Simulation summary

[GAM] orthorhombic AlAuPr [Pnma]: calculated VBM–CBM gap = 0.0 eV
[PBEsol+D3(BJ)] tetragonal AuCuRb₁₀O₄Te₂ [I4/mmm] (remark: doubtful): CBM effective mass = 0.58 m0
[PET-OMat-S (machine-learned potential)] rhombohedral Sc₂Y₃ [R3̄m]: Voigt–Reuss–Hill shear modulus = 18.39 GPa, polycrystalline Young's modulus (Hill) = 47.75 GPa, single-crystal elastic constant C11 = 70.19 GPa, single-crystal elastic constant C12 = 27.80 GPa, single-crystal elastic constant C13 = 21.21 GPa, single-crystal elastic constant C33 = 74.56 GPa
[HSE06] (100) monoclinic vanadium trioxide surface [C2/m], film thickness 14.9 Å: WF = 5.0 eV [experiment: V2O3 (R-3c): work function = 4.9 eV (photoemission spectroscopy)]
[AM05] SrY2O4 [I41/amd], Na substituting for Sr, 1 in 4: net spin magnetic moment per cell = 0.987 Bohr magnetons, largest on-site spin moment = 0.100 Bohr magnetons
[HSEsol] monoclinic BiLa₂O₅ [C2]: calculated widest gap in the density of states around E_F = 2.143 eV, calculated HOMO-LUMO gap = 2.143 eV
[r2SCAN] Ba2Cu2O3, (100) film, about 13 Å thick (on the ordered crystal's own axes), with Sr for the outermost Ba: electron affinity χ = 2.0 eV
[r2SCAN] tetragonal RhMoZr₂ [P4/mmm], point defect Pb_Mo, 1 of 8 replaced: ΔE_sub = -0.1 eV
[PBEsol] (101) tetragonal Tl₂Pd surface [I4/mcm], film thickness 8.7 Å: density of states N(E) averaged over approximately E_F ± 0.2 eV = 0.533 states/eV per atom
[rev-vdW-DF2] monoclinic VTe₃ [P2₁/m]: cell parameter a = 6.126 angstrom, lattice constant b = 3.554 angstrom, c-axis lattice parameter = 9.933 angstrom, ρ_calc = 6.884 g/cm^3, mean nearest-neighbour distance = 2.744 angstrom, lattice parameter β (conventional cell) = 104.6 degrees
[TM] (010) monoclinic AuLiP₂ surface [C2/m], film thickness 4.8 Å (remark: doubtful: it includes the strain energy of another functional's geometry): specific surface energy = 0.5 J m-2
[PBEsol] (110) monoclinic Ni₂Ge₃O₈ surface [C2/m], film thickness 4.9 Å: net magnetic moment μ = 0.3 μB per atom
[HSE06] YScRuAg [P4mm], (110) surface, 7.0 Å film: density of states N(E) averaged over approximately E_F ± 0.2 eV = 0.587 states/eV per atom
[r2SCAN+rVV10] (100) tetragonal CdCsAs surface [P4/nmm], film thickness 11.5 Å: E_vac − E_VBM = 3.0 eV
[r2SCAN] tetragonal HfMnAs₂O₈ [I4̄m2], neutral point defect V_As (site 1 of 2), supercell of 36 atoms (remark: not the ground state): net spin magnetic moment per cell = 10 Bohr magnetons, largest on-site spin moment = 4.095 Bohr magnetons
[HSE06] orthorhombic CuAu₃La₂ [Pmm2], point defect Pt_Au (next to 3 Au), 1 of 12 replaced: ΔE_sub = -0.6 eV
[r2SCAN] (110) tetragonal Ag₃Zr₂ surface [I4/mmm], film thickness 7.1 Å: WF = 3.9 eV
[PBEsol] Ti3C2N [C2/m], Mo substituting for Ti (site 2 of 2), 1 in 15: ΔE_sub = 2.0 eV
[r2SCAN] (100) monoclinic In₄PdSr surface [P2₁/m], film thickness 8.8 Å: density of states N(E) averaged over approximately E_F ± 0.2 eV = 0.537 states/eV per atom
[r2SCAN] ScAu4 [I4/m], (001) surface, 4.0 Å film: WF = 4.5 eV
[r2SCAN] Sr2TiTaO6 [Fm-3m], neutral Ti-on-Ta antisite, 40-atom cell: density of states N(E) averaged over approximately E_F ± 0.4 eV = 0.198 states/eV per atom
[HSE06] Rb2TeO2F4 [I4/m], (101) surface, 5.1 Å film: electron affinity χ = 1.9 eV
[HSE06] Ba2CdAsBi [Cmc21], (110) surface, 9.1 Å film: E_vac − E_VBM = 2.8 eV
[MACE-MPA-0 (machine-learned potential)] monoclinic Ni₆Pd₂Fe [C2/m]: volume = 12 Å³ per atom
[optPBE-vdW] (110) orthorhombic InAgAu₂Y₃Mg₂ surface [Amm2], film thickness 5.8 Å: WF = 3.5 eV
[MGGAC] trigonal AgPt₂ [P3], neutral point defect V_Ag (next to 3 Ag and 9 Pt), supercell of 36 atoms: density of states N(E) averaged over approximately E_F ± 0.4 eV = 0.757 states/eV per atom
[HSE06] trigonal Ca₇Ba₂ [P3̄1m]: density of states N(E) averaged over approximately E_F ± 0.2 eV = 0.994 states/eV per atom
[HISS] (112̄0) rhombohedral ZnLaPS surface [R3̄m], film thickness 4.3 Å: calculated minimum direct energy gap = 2.822 eV
[r2SCAN] tetragonal ordered Mg₀.₅Cd₀.₅S [P4̄m2]: calculated VBM–CBM gap = 2.6 eV
[PBEsol] monoclinic Al₃GaIn₂P₆ [Pm], point defect Ge_In (site 2 of 2), 1 of 4 replaced (remark: doubtful): net spin magnetic moment per cell = 0.173 Bohr magnetons, largest on-site spin moment = 0.025 Bohr magnetons
[HSEsol] Na2CdSiSe4 [I-4], (100) surface, 13.4 Å film: E_vac − E_VBM = 6.3 eV
[HSE06] (100) orthorhombic CoIr₃ surface [Imm2], film thickness 5.4 Å (remark: doubtful: it includes the strain energy of another functional's geometry): specific surface energy = 3.1 J m-2